First-principles data

monoclinic HgTl2SnI4 (C2/m, No. 12), (010) slab, 11.6 Å film; PBEsol; electron affinity: 3.8 eV
rhombohedral YTaN2 (R-3m, No. 166), oxygen replacing nitrogen, 1 in 14; r2SCAN; lattice constant a: 3.240 Å; lattice constant c: 16.08 Å; mean distance from the doped site to its 6 nearest neighbours: 2.395 Å; change in volume per atom: 0.226 %
hexagonal DyCuSn (P63mc, No. 186); PBEsol; spin polarisation near the Fermi level: -90.40 %; largest spin moment on one atom: 4.729 μB
orthorhombic CuCoNiS4 (Imma, No. 74), neutral antisite cobalt on the nickel sublattice, 28-atom cell, from the pure elements; HSE06 (remark: doubtful: it includes the strain energy of another functional's geometry); formation energy: -0.4 eV